Computed values

| crystal | space group | case | theory | E_PBE − E_PBE(lower structure in the trial's report) [meV per atom] |
|---|---|---|---|---|
| intermetallic GdPd2Sn | No. 225 | compare: structure | PBE against the same structure | 29 |